DFT results

Task: estimate the WC result for a Pb-on-Bi substitution in NbBiMnO5 (space group P1) (substituted fraction x = 1/4).
Answer: theoretical maximum gap around the Fermi energy 0.614 eV and theoretical energy of the lowest unoccupied state relative to the highest occupied state 0.614 eV

Q: What does r2SCAN give for the YCa3(110) surface (space group P4/nmm) (8.0 Å thick)?
A: The vacuum work function is 2.8 eV.

Task: estimate the PBEsol result for a slab cut parallel to the (010) plane of NiRuMo (≈8-Å-thick layer with the outermost Ni substituted by Co, indices in the ordered crystal's lattice basis).
Answer: DOS within ~0.2 eV of EF 1.079 states/eV per atom, spin polarization ratio near the Fermi energy -17.94 % and maximum atom-resolved spin moment 1.274 μB

Q: What does r2SCAN give for the Zn4MgSe4Te(010) surface (space group Cm) (4.1 Å thick)?
A: The IP is 6.1 eV.

Q: What does r2SCAN+SOC give for the GaRu2W(110) surface (space group P4/mmm) (6.3 Å thick)?
A: The theoretical band-gap energy is 0.0 eV.

Q: What does MS-PBEl give for Rh3GeBi2 (space group Cmc21) (remark: doubtful: it includes the strain energy of another functional's geometry)?
A: The ΔHf is -0.3 eV atom⁻¹.

Q: What does PBEsol give for a P-on-O substitution (site 7 of 7) in CsHS2O7 (space group P-1) (substituted fraction x = 1/28)?
A: The cell spin magnetic moment is 1 μB and the maximum atom-resolved spin moment is 0.431 μB.

Task: estimate the HSE06 result for Ga3IrHf2 (space group R-3m).
Answer: DOS within ~0.4 eV of EF 0.407 states/eV per atom